Within r2SCAN, rhombohedral AlCFe3 [R-3m, #166] is found to have a density of 6.18 g/cm³, a cohesive energy of the solid of 5.07 eV per atom and a density of states at the Fermi level of 0.64 per eV per atom.
orthorhombic Cl3FeRb [Cmmm, #65] was studied in r2SCAN+U+rVV10, where its density equals 3.40 g/cm³ and its decomposition energy (negative if stable) equals 13 meV/atom.
tetragonal Mn2O6Sb [P42/mnm, #136] was studied in r2SCAN+U, where its density equals 5.76 g/cm³ and its density of states at the Fermi level equals 0.086 per eV per atom.
Within PBE, hexagonal Sr2Si (distrontium silicide) [P-62m, #189] is found to have a density of 3.35 g/cm³, a decomposition energy (negative if stable) of 39 meV/atom, a cohesive energy of the solid of 2.93 eV per atom and a density of states at the Fermi level of 0.021 per eV per atom.
RbLi4Br5 [I-4] was studied in r2SCAN, where its density equals 2.94 g/cm³ and its cohesive energy of the solid equals 3.12 eV per atom.
Within r2SCAN, rhombohedral Ho4K2O7 [R32, #155] is found to have a density of 4.61 g/cm³.
Within PBE, YbLuAu2 [Fm-3m] is found to have a density of 13.62 g/cm³, a decomposition energy (negative if stable) of 24 meV/atom, a cohesive energy of the solid of 3.83 eV per atom and a density of states at the Fermi level of 0.95 per eV per atom.
Within r2SCAN+rVV10, tetragonal Cl4Cs2F2Mn [I4/mmm, #139] is found to have a density of 3.52 g/cm³, a decomposition energy (negative if stable) of 30 meV/atom and a cohesive energy of the solid of 3.57 eV per atom.
Within r2SCAN, UTi2N2 [P-3m1] is found to have a density of 9.13 g/cm³, a decomposition energy (negative if stable) of 178 meV/atom, a cohesive energy of the solid of 6.27 eV per atom and a density of states at the Fermi level of 0.60 per eV per atom.
La2CI2 [R-3m] was studied in rev-vdW-DF2, where its density equals 5.80 g/cm³ and its decomposition energy (negative if stable) equals 169 meV/atom.
Within PBE, Heusler AuCuZn2 [Fm-3m, #225] is found to have a density of 11.04 g/cm³, a decomposition energy (negative if stable) of 9 meV/atom, a cohesive energy of the solid of 2.34 eV per atom and a density of states at the Fermi level of 0.25 per eV per atom.
Within r2SCAN+D4, triclinic I6Pt2Te [P-1, #2] is found to have a density of 6.27 g/cm³ and a decomposition energy (negative if stable) of 63 meV/atom.
orthorhombic Cs4FeI2S2 [Cmmm, #65] was studied in r2SCAN+rVV10, where its density equals 4.09 g/cm³, its decomposition energy (negative if stable) equals 48 meV/atom and its cohesive energy of the solid equals 3.29 eV per atom.
trigonal Br3Eu5O5 [P3m1, #156] was studied in PBE, where its density equals 6.37 g/cm³, its decomposition energy (negative if stable) equals 62 meV/atom, its cohesive energy of the solid equals 4.92 eV per atom and its density of states at the Fermi level equals 2.52 per eV per atom.
beta-copper pyrophosphate was studied in PBEsol, where its density equals 4.08 g/cm³. Experiment gives Cu2P2O7 (C2/c) a density of 4.15 g/cm³.
Within PBE, L12 In3Sc is found to have a density of 6.92 g/cm³, a decomposition energy (negative if stable) of -27 meV/atom, a cohesive energy of the solid of 3.07 eV per atom and a density of states at the Fermi level of 0.57 per eV per atom.
tetragonal GeLaPt [I41md, #109] was studied in r2SCAN, where its density equals 9.76 g/cm³, its decomposition energy (negative if stable) equals -69 meV/atom, its cohesive energy of the solid equals 5.70 eV per atom and its density of states at the Fermi level equals 0.57 per eV per atom.
Within HSE06, triclinic GeMn3O12Pr4 [P-1, #2] is found to have a density of 6.79 g/cm³.
cubic O6OsRe [Fm-3m, #225] was studied in r2SCAN, where its density equals 7.50 g/cm³, its decomposition energy (negative if stable) equals -15 meV/atom, its cohesive energy of the solid equals 5.51 eV per atom and its density of states at the Fermi level equals 0.18 per eV per atom.
Within r2SCAN+D4, triclinic C6S8 [P-1, #2] is found to have a density of 2.02 g/cm³ and a decomposition energy (negative if stable) of 353 meV/atom.
Within r2SCAN+rVV10, monoclinic MnCl2·2H2O [C2/m, #12] is found to have a density of 2.39 g/cm³, a decomposition energy (negative if stable) of -1 meV/atom and a cohesive energy of the solid of 3.63 eV per atom. Experiment gives it a density of 2.272 g/cm³ (pycnometry).
Within r2SCAN+rVV10, orthorhombic BaCuSbSe3 [Cmcm, #63] is found to have a density of 6.06 g/cm³, a decomposition energy (negative if stable) of 24 meV/atom and a cohesive energy of the solid of 3.85 eV per atom.
cubic perovskite barium bismuthate was studied in HSE06, where its density equals 7.92 g/cm³. As measured, BaBiO3 (orthorhombic) has a density of 7.88 g/cm³.
Within r2SCAN, monoclinic LaMg2O6Ta [P21, #4] is found to have a density of 6.54 g/cm³, a decomposition energy (negative if stable) of 78 meV/atom and a cohesive energy of the solid of 6.46 eV per atom.
Within r2SCAN, Fe6Ga2C [Fm-3m] is found to have a density of 7.74 g/cm³, a cohesive energy of the solid of 4.56 eV per atom and a density of states at the Fermi level of 0.611 per eV per atom.
Within r2SCAN, chalcopyrite silver gallium sulfide [I-42d, #122] is found to have a density of 4.66 g/cm³, a decomposition energy (negative if stable) of -79 meV/atom and a cohesive energy of the solid of 3.54 eV per atom. Experimentally, AgGaS2 (I-42d) has a density of 4.72 g/cm³ (chalcopyrite, X-ray).
rhombohedral Mn2SSe [R-3m, #166] was studied in PBE, where its density equals 5.05 g/cm³, its decomposition energy (negative if stable) equals 85 meV/atom and its cohesive energy of the solid equals 3.82 eV per atom.
tetragonal CdCs2Cu3Se4 [P42/mcm, #132] was studied in r2SCAN, where its density equals 5.71 g/cm³, its decomposition energy (negative if stable) equals 36 meV/atom, its cohesive energy of the solid equals 3.14 eV per atom and its density of states at the Fermi level equals 0.51 per eV per atom.
cubic CsMgO4V [F-43m, #216] was studied in r2SCAN, where its density equals 3.10 g/cm³, its decomposition energy (negative if stable) equals 19 meV/atom and its cohesive energy of the solid equals 5.31 eV per atom.
cubic PrSbTeTh [F-43m, #216] (NM calculation) was studied in r2SCAN+rVV10, where its density equals 8.96 g/cm³ and its density of states at the Fermi level equals 0.983 per eV per atom.
Within PBE, hexagonal RbTaF6 (rubidium hexafluorotantalate) [P63/mmc, #194] is found to have a density of 2.90 g/cm³, a decomposition energy (negative if stable) of -69 meV/atom and a cohesive energy of the solid of 5.27 eV per atom.
Within r2SCAN+rVV10, orthorhombic CsCuSe2TeZr [Cmcm, #63] is found to have a density of 5.46 g/cm³, a decomposition energy (negative if stable) of 22 meV/atom and a cohesive energy of the solid of 4.34 eV per atom.